Simulation summary

According to MACE-MPA-0 (machine-learned potential), tetragonal Zr2VW3 [P4/mmm, No. 123] has a polycrystalline shear modulus in the Voigt-Reuss-Hill approximation of 42.80 GPa, an E_VRH of 118.9 GPa, a C11 of 266.7 GPa, a C12 of 127.0 GPa, a C13 of 137.9 GPa and a C33 of 275.8 GPa. At the PET-OMat-S (machine-learned potential) level, tetragonal In3Ga2N4As [I-4m2, No. 119] shows a polycrystalline shear modulus in the Voigt-Reuss-Hill approximation of 27.01 GPa, an E_VRH of 74.70 GPa, a C11 of 166.3 GPa, a C12 of 63.96 GPa, a C13 of 90.06 GPa and a C33 of 135.3 GPa. According to DFT (r2SCAN), rhombohedral LaOH [R-3m, No. 166] has a polycrystalline shear modulus in the Voigt-Reuss-Hill approximation of 48.99 GPa, an E_VRH of 124.4 GPa, a C11 of 173.6 GPa, a C12 of 70.49 GPa and a C13 of 48.97 GPa. According to MACE-MPA-0 (machine-learned potential), trigonal CoAuCuIn3 [P-3m1, No. 164] has a polycrystalline shear modulus in the Voigt-Reuss-Hill approximation of 20.91 GPa, an E_VRH of 57.34 GPa, a C11 of 91.59 GPa, a C12 of 67.55 GPa, a C13 of 55.38 GPa and a C33 of 132.6 GPa. According to PET-OMat-S (machine-learned potential), rhombohedral Hf2MnNi3 [R-3m, No. 166] has a polycrystalline shear modulus in the Voigt-Reuss-Hill approximation of 63.59 GPa, an E_VRH of 166.5 GPa, a C11 of 235.0 GPa, a C12 of 82.39 GPa, a C13 of 104.8 GPa and a C33 of 260.7 GPa. According to DFT (PBEsol), tetragonal Ca3AsBrCl2 [P4/mmm, No. 123] (in the Ca3PBrCl2 lattice) has a polycrystalline shear modulus in the Voigt-Reuss-Hill approximation of 27.91 GPa, an E_VRH of 69.64 GPa, a C11 of 107.7 GPa, a C12 of 12.61 GPa and a C13 of 14.41 GPa. At the PET-OMAD-S (machine-learned potential) level, tetragonal AgCuHgSiSe4 [I-4, No. 82] shows a polycrystalline shear modulus in the Voigt-Reuss-Hill approximation of 19.69 GPa, an E_VRH of 53.35 GPa, a C11 of 79.48 GPa, a C12 of 55.86 GPa, a C13 of 52.03 GPa and a C33 of 73.52 GPa. At the DFT (PBEsol) level, tetragonal ordered SnS0.8Se0.2 [I4/m, No. 87] shows a polycrystalline shear modulus in the Voigt-Reuss-Hill approximation of 31.36 GPa, an E_VRH of 80.07 GPa, a C11 of 131.4 GPa, a C12 of 32.51 GPa, a C13 of 14.45 GPa and a C33 of 151.6 GPa. At the DFT (PBEsol) level, hexagonal SrLiP [P63/mmc, No. 194] (in the SrLiAs lattice) shows a polycrystalline shear modulus in the Voigt-Reuss-Hill approximation of 32.20 GPa, an E_VRH of 74.07 GPa, a C11 of 84.51 GPa, a C12 of 15.12 GPa and a C13 of 15.34 GPa. According to MACE-MPA-0 (machine-learned potential), tetragonal Li5CuO2Te [P4/mmm, No. 123] has a polycrystalline shear modulus in the Voigt-Reuss-Hill approximation of 24.67 GPa, an E_VRH of 63.96 GPa, a C11 of 84.60 GPa, a C12 of 25.43 GPa, a C13 of 42.05 GPa and a C33 of 85.69 GPa. At the MACE-MPA-0 (machine-learned potential) level, orthorhombic Fe5Zn [Cmmm, No. 65] shows a polycrystalline shear modulus in the Voigt-Reuss-Hill approximation of 69.71 GPa, an E_VRH of 184.3 GPa, a Voigt-Reuss-Hill Poisson ratio ν_VRH of 0.322, a speed of sound (longitudinal, polycrystalline) of 5.812 km/s, a polycrystalline shear wave velocity of 2.978 km/s and a θ_D from the mean sound velocity of 432.2 K. According to DFT (r2SCAN), Mo2Co3Si [P63/mmc] (on the lattice of Mn2Co3Si) has a polycrystalline shear modulus in the Voigt-Reuss-Hill approximation of 145.9 GPa, an E_VRH of 366.9 GPa, a C11 of 488.5 GPa, a C12 of 146.7 GPa, a C13 of 143.8 GPa and a C33 of 431.7 GPa.